Computed values

At the r2SCAN level, InPdTeO6 (P42nm, No. 102) shows a mean Pd Bader volume of 12.5 Å^3, a mean In Bader volume of 11.2 Å^3, a mean Te Bader volume of 8.9 Å^3 and a mean O Bader volume of 12.5 Å^3. According to r2SCAN, Cu2Li2KAs2 (R-3m, No. 166) has a mean K Bader volume of 21.8 Å^3, a mean Li Bader volume of 3.6 Å^3, a mean Cu Bader volume of 19.2 Å^3 and a mean As Bader volume of 32.4 Å^3.